HSE06 run on BaNi4O8 in R-3m, S substituting for Ni (site 1 of 2), 1 in 8 (remark: doubtful: the run may have ended in a false, metastable or unconverged electronic or spin state) finished: density of states within about 0.4 eV of the Fermi energy = 0.152 states/eV per atom, spin polarization P close to the Fermi level = -2.55 %, total spin magnetic moment of the cell = 5.891 Bohr magnetons
r2SCAN run on Hf2PdAg3 in P4mm finished: lattice parameter a = 3.492 angstrom, c lattice constant = 8.804 angstrom, volumetric mass density = 12.18 g/cm^3, mean nearest-neighbour distance = 2.828 angstrom, mean separation ⟨d⟩ between silver and its 10 closest neighbors = 2.894 angstrom
HSE06 run on PdTaZn2 (110) surface in P4/mmm, thickness t = 4.1 Å (remark: doubtful: it includes the strain energy of another functional's geometry) finished: surface formation energy = 1.62 J/m^2
PBEsol run on Pt4S3Se5, Bi substituting for Pt (site 4 of 4) in a sheet, 8.33% Bi (remark: doubtful) finished: electron affinity (EA) = 4.78 eV
r2SCAN run on ordered LiIn2BiSe1.5S0.5 in C2 finished: E_form = -0.67 eV atom⁻¹
r2SCAN run on BaCoO2 in P3121, neutral Co vacancy (V_Co), 36-atom supercell, elemental reference states (remark: doubtful) finished: formation energy E_f = 0.12 eV
HISS run on Al4O7V in Cmcm, Ta atom occupying a vanadium lattice site (Ta_V), 1/4 substitution finished: calculated E_LUMO − E_HOMO = 1.669 eV, total spin magnetic moment of the cell = 6 Bohr magnetons, largest on-site spin moment = 2.465 Bohr magnetons
PBEsol run on NiO4W (010) surface in P21/c, thickness t = 7.0 Å finished: largest on-site spin moment = 1.507 Bohr magnetons